Calculations on Cs4Rb2SbAs (space group P-6m2) with r²SCAN+rVV10 yield an ab-plane effective electron mass of 0.22 m0 and an electron m* (∥ c) of 0.20 m0.

Calculations on LaBiO3 (space group R-3) with r2SCAN yield an ab-plane effective electron mass of 1.2 m0 and an electron m* (∥ c) of 0.42 m0.

With r²SCAN+U, we obtain for GdYCr2O8 (space group I-4m2) an ab-plane effective electron mass of 22 m0 and an electron m* (∥ c) of 2.1 m0.

Calculations on PaSe2BrCl (space group P-1) with r²SCAN+rVV10 yield a conduction-band effective mass at 12° from [110] of 1.7 m0 and a conduction-band effective mass at 9° from [1−10] of 2.2 m0.